First-principles data

hafnium zirconate (#115), shear strain of +4.5% between the [001] and [110] directions; PET-OMat-S (machine-learned potential); energy relative to the unstrained cell: 1.099 meV/atom; shear stress: 0.687 GPa
Fe3Co2Ni7 (P-4m2), +2.4% biaxial strain in the (001) plane, other dimensions held; PBEsol; magnetic moment: 1.3 μB/atom